Calculated properties

[PET-OMat-S (machine-learned potential)] orthorhombic Br3ClPdTl2 (Amm2, no. 38): formation energy = -0.85 eV per atom
[PBEsol] In5AlAs6 (P31m), (10-10) surface, 19.1 Å film: ionization energy = 4.89 eV
[LDA] CaBi2S4, neutral S vacancy (6-fold site) in a sheet, 28-atom cell (remark: doubtful): electron affinity = 5.29 eV
[r2SCANh] trigonal ordered ZnS0.125Se0.875 (P3m1, no. 156), neutral missing Se atom (site 1 of 7), simulation box of 48 atoms: calculated widest gap near the Fermi level = 2.376 eV, calculated gap between filled and empty levels = 2.376 eV
[PBEsol] Ni2Cu2Al3 (I4mm): volume = 12.0 Å³ per atom
[HSE06] stannite-type CdCu2SiTe4, Sn at the Cu position, sublattice concentration 1/8: calculated widest gap near the Fermi level = 0.260 eV, calculated gap between filled and empty levels = 0.000 eV
[r2SCAN] zircon-type HoO4V (100), 3.6 Å slab: ionization energy = 7.32 eV
[HSE06] tetragonal ordered Mg0.25Zn0.75Pt (I4/mmm, no. 139), Cd at the Zn position (next to 4 Mg and 8 Pt), sublattice concentration 1/15: substitution energy = 0.63 eV
[HISS] monoclinic BeS2Zn (010) (Cm, no. 8), 5.4 Å slab: calculated smallest direct gap = 3.987 eV
[r2SCAN] Ga2S2Se (I41md): elastic constant C44 = 24.02 GPa, Poisson's ratio (Hill average) = 0.216, longitudinal speed of sound in a polycrystal = 4.048 km/s, transverse speed of sound in a polycrystal = 2.436 km/s, elastic Debye temperature = 274.5 K
[r2SCAN+rVV10] monoclinic ordered In0.75Ga0.25Se (Cm, no. 8), 2D form, N = 2 layers: hole mass (harmonic mean over directions) = 2.921 m_e
[optB88-vdW] rhombohedral BiC2Sc4 (R-3m, no. 166), Cd at the Bi position, sublattice concentration 1/4: density of states within about 0.4 eV of the Fermi level = 0.670 states/eV per atom
[HSE06@PBE] Ca2NBr (R-3m), (11-20) surface, 3.7 Å film: calculated smallest direct gap = 1.967 eV
[r2SCAN] rhombohedral ordered Mg0.375Zn0.625O (R3m, no. 160), Ca at the Mg position (site 3 of 3), sublattice concentration 1/9: substitution energy = 0.16 eV
[r2SCAN+D3(BJ)] monoclinic Sb3ScSe4Te2 (Cm, no. 8): lattice constant a = 19.73 Å, lattice constant b = 4.046 Å, lattice constant c = 7.098 Å, density = 5.788 g/cm³, mean distance to the nearest neighbour = 2.798 Å, β of the conventional cell = 96.50 °
[GFN1-xTB (tight binding)] rhombohedral ordered Ge0.0625Si0.9375 (R3, no. 146): density of states within about 0.4 eV of the Fermi level = 0.234 states/eV per atom
[LDA] tetragonal Al5RhZr (P4/mmm, no. 123): density of states within about 0.4 eV of the Fermi level = 0.332 states/eV per atom
[MACE-MPA-0 (machine-learned potential)] monoclinic CrMo8W2 (C2/m, no. 12): bulk modulus = 314 GPa
[PBEsol] monoclinic Cl3RbSn (P2_1/m, no. 11): volume = 32.2 Å³ per atom
[r2SCAN] rhombohedral ordered GeSe0.5Te0.5 (11-20) (R3m, no. 160), 8.2 Å slab: electron affinity = 4.08 eV
[PBEsol+U] hexagonal BaNiO3 (P6_3mc, no. 186), Ti at the Ba position, sublattice concentration 1/6: net spin moment of the cell = 2 μB
[PBEsol] Sc4RhGa3 (P4/mmm), (110) surface, 11.6 Å film: calculated band gap = 0.00 eV
[LDA] tetragonal Mo5Nb2Ta (I4/mmm, no. 139): density of states within about 0.4 eV of the Fermi level = 0.581 states/eV per atom
[BEEF-vdW] Mg5Sb (Cmmm): density of states within about 0.2 eV of the Fermi level = 0.409 states/eV per atom